Simulation summary

WC run on MnFe₃ (Pm-3m) finished: density of electronic states g(E) within roughly 0.2 eV on either side of the Fermi level = 1.458 states/eV per atom, average v_F = 2.252 10⁵ m/s, spin polarisation near the Fermi level = -23.65 %, max. atomic spin moment m_s = 2.970 μB
SevenNet-0 (machine-learned potential) run on CaLa₂InS (P4/mmm) (remark: without LO-TO splitting) finished: top zone-centre optical mode = 360 1/cm
HSE06 hybrid DFT run on Cd₂HgZn₃O₆ (P3m1) finished: formation energy per atom = -1.08 eV atom⁻¹
r²SCAN-L run on zinc-blende BeSe (F-43m), +1.12% shear strain between [001] and [110] finished: total energy per atom referenced to zero strain = 0.453 meV per atom, shear stress σ_s = 0.760 GPa
DFT (PBEsol) run on KYTe2 (P-3m1) finished: conduction-band effective mass = 0.52 m_e
DFT-LDA run on LaScNi₂Sn₂ (P-3m1) finished: V/N = 19.8 Å³ per atom
PET-OMat-S (machine-learned potential) run on MgZnGe₂As₄ (Pc) finished: compression modulus = 53 GPa
r2SCAN meta-GGA run on La₂PTe (R-3m), constrained to the La₂AsTe lattice finished: ρλ figure of merit for basal-plane transport = 21.09 10⁻¹⁶ Ω m², out-of-plane (c-axis) ρλ product = 36.44 10⁻¹⁶ Ω m²